DFT results

crystal  symmetry  system  functional  remark  result  observed
α-MnMoO4-type CrO₄V  C2/m, No. 12  at 4.5 GPa  r²SCAN  -  largest spin moment on one atom 2.757 μB  CrO4V (CrO4V type, Cmcm) at ambient pressure: ordered moment = 2.1 μB (for Cr, neutron diffraction)
CoGeRhTi  R3m, No. 160  +1.6% biaxial strain in the (0001) plane, other dimensions held  r²SCAN  -  largest spin moment on one atom 1.604 μB  -
CsGdO₂  P6₃/mmc, No. 194  -  PBEsol+SOC  -  largest spin moment on one atom 6.729 μB; largest orbital moment on one atom, in size 0.020 μB  -
O₈RhSSe  Cm, No. 8  at 2 GPa  vdW-DF-C09  -  largest spin moment on one atom 0.505 μB  -
MnNaO₄Sn  Cmcm, No. 63  -  PBE+U  -  largest spin moment on one atom 3.900 μB  -
CrNiF6  R-3  -1% biaxial strain in the (0001) plane  LDA  doubtful: the run may have ended in a false, metastable or unconverged electronic or spin state  largest spin moment on one atom 0.000 μB  -
BaMoO₆P  P312, No. 149  -  PBE0  -  largest spin moment on one atom 0.534 μB  -
F₃GaV  Pm-3m, No. 221  +1% biaxial strain in the (001) plane  GGA-PBEsol  -  largest spin moment on one atom 2.237 μB; energy relative to the unstrained cell 1.544 meV/atom; mean in-plane stress, positive in tension 1.806 GPa  -
CdMnS₂  P-4m2, No. 115  -  vdW-DF-cx  not the ground state  largest spin moment on one atom 4.608 μB  -
PtS₄V  P-3m1, No. 164  -  SCAN  -  largest spin moment on one atom 1.303 μB  -
Ba₃CrO₉Ta₂  C2/m, No. 12  -  r²SCAN  -  largest spin moment on one atom 3.640 μB  -
ClOV  -  freestanding sheet  HSE  -  largest spin moment on one atom 1.870 μB  -
hexagonal perovskite Cl₃CsV  -  -  PBEsol+SOC  -  largest spin moment on one atom 2.595 μB; largest orbital moment on one atom, in size 0.035 μB  ordered moment = 1.97 μB (CsNiCl3 type, for V)
MgNdOP  R-3m, No. 166  -  BEEF-vdW  -  largest spin moment on one atom 2.916 μB  -
BiFe₂O₈Sb  Immm, No. 71  -  GGA-PBEsol  -  largest spin moment on one atom 1.799 μB  -
AuCoNa₂O₄  Pm, No. 6  -  MS1  -  largest spin moment on one atom 1.672 μB  -